DFT results

first saddle point on the aqueous pathway for Si-Si bond cleavage in Si(OH)3-SiF3 (Si cluster model) by OH⁻, 3 further explicit waters, etchant at 1 mol/L, associative path; at this point: Si-O forms and 2 H transfers by B3LYP-D4/C-PCM → interatomic distance r(Si-Si) for the bond to the departing group 2.364 Å, unsigned wavenumber of the imaginary mode 156 cm⁻¹, length of the partially formed Si-O bond 2.227 Å, ∠(forming bond, bond to LG) 176 degrees
intermediate 1 in the cleavage of the Si-Si bond of Si(SiH3)(OH)2-SiH3, a cluster model of silicon, by HF2⁻ in water, 4 further explicit waters, etchant at 1 mol/L, associative path; at this point: adduct by B3LYP-D4/C-PCM → interatomic distance r(Si-Si) for the bond to the departing group 2.357 Å, length of the new Si-F bond 1.756 Å, bond angle between the newly attached and departing groups 90 degrees
first intermediate in the aqueous cleavage of the Si-Si bond of Si(NH2)3-SiH3 (a cluster model of silicon-rich nitride) by F⁻, 3 further explicit waters, etchant at 1 mol/L, associative path; at this point: adduct by B3LYP-D4/C-PCM → interatomic distance r(Si-Si) for the bond to the departing group 2.371 Å, length of the new Si-F bond 1.821 Å, bond angle between the newly attached and departing groups 84 degrees
second transition state in the aqueous oxidation of the Si-Si bond of SiF-Si at a corner of a ten-atom cage cut from silicon and capped with H, as on a (111) face (a cluster model of silicon) by H2O2 with NH3, 3 further explicit waters, etchant at 1 mol/L, its parts already together, multistep oxidation; at this point: Si-O forms, Si-Si breaks, O-O breaks and H transfer by B3LYP-D4/C-PCM → interatomic distance r(Si-Si) for the bond to the departing group 2.505 Å, unsigned wavenumber of the imaginary mode 388 cm⁻¹
second transition state in the aqueous oxidation of the Si-Si bond of SiH(OH)2-SiH3 (a cluster model of silicon) by H2O2 with HCl, 3 further explicit waters, etchant at 1 mol/L, its parts already together, multistep oxidation; at this point: Si-O forms, Si-Si breaks, O-O breaks and H transfer by B3LYP-D4/C-PCM → interatomic distance r(Si-Si) for the bond to the departing group 2.470 Å, unsigned wavenumber of the imaginary mode 468 cm⁻¹
the second intermediate in the aqueous cleavage of the Si-Si bond of SiF3-Si(SiH3)2GeH3 (a cluster model of SiGe) by HF2⁻, 3 further explicit waters, etchant at 1 mol/L, associative path; at this point: adduct by B3LYP-D4/C-PCM → interatomic distance r(Si-Si) for the bond to the departing group 2.412 Å
silicon cluster SiF3-SiH2F, first transition state of aqueous Si-Si bond oxidation by H2O2, 3 further explicit waters, etchant at 1 mol/L, multistep oxidation; at this point: Si-O forms by B3LYP-D4/C-PCM → interatomic distance r(Si-Si) for the bond to the departing group 2.335 Å, unsigned wavenumber of the imaginary mode 67 cm⁻¹
transition state of the gas-phase oxidative addition MoHCp(CO)2 + Si2H6 → MoH(SiH3)2Cp(CO)2, on the S = 0 spin surface by ωB97X-D3(BJ) → breaking Si-Si bond distance 2.37 Å, Mayer BO (Si-Si, breaking) 0.80, Mo···Si distance, shorter forming bond 2.81 Å, MBO(Mo-Si), shorter forming bond 0.34, r(Mo–Si) of the longer forming bond 3.02 Å, Mayer bond order for the longer incipient Mo-Si bond 0.26
Si(OH)3-SiH2F cluster (model of silicon) at the intermediate of aqueous oxidation of its Si-Si bond by H2O2, 3 further explicit waters, etchant at 1 mol/L, multistep oxidation; at this point: with the bond whole by B3LYP-D4/C-PCM → interatomic distance r(Si-Si) for the bond to the departing group 2.353 Å
first transition state of silicon wet etching by HF, modelled as aqueous cleavage of the Si-Si bond of the cluster SiH(SiH3)2-SiH3, 1 further explicit water, etchant at 1 mol/L, associative path; at this point: Si-F forms and H transfer by B3LYP-D4/C-PCM → interatomic distance r(Si-Si) for the bond to the departing group 2.354 Å, unsigned wavenumber of the imaginary mode 203 cm⁻¹, length of the partially formed Si-F bond 1.854 Å, ∠(forming bond, bond to LG) 88 degrees
second intermediate in the aqueous cleavage of the Si-Si bond of SiH(OH)2-SiH3 (a cluster model of silicon) by HF with H3O⁺, 3 further explicit waters, etchant at 1 mol/L, its parts already together, associative path; at this point: with the bond broken and a new group on the center by B3LYP-D4/C-PCM → interatomic distance r(Si-Si) for the bond to the departing group 4.124 Å, length of the new Si-F bond 1.611 Å, bond angle between the newly attached and departing groups 151 degrees
first intermediate in the aqueous cleavage of the Si-Si bond of Si(OH)F-Si on an edge of a ten-atom cage cut from silicon and capped with H, as on a (100) face (a cluster model of silicon) by F⁻ with NH4⁺, 3 further explicit waters, etchant at 1 mol/L, its parts already together, associative path; at this point: adduct by B3LYP-D4/C-PCM → interatomic distance r(Si-Si) for the bond to the departing group 2.366 Å